{"formula": "B4VW", "sg": "Pmmm, No. 47", "case": "uniaxial [100] strain of -1%", "xc": "DFT-HSE06", "computed band gap [eV]": 0.0}
{"formula": "Al2MgO6Zr", "sg": "P-3m1, No. 164", "xc": "vdW-DF-C09", "computed smallest direct gap [eV]": 1.589}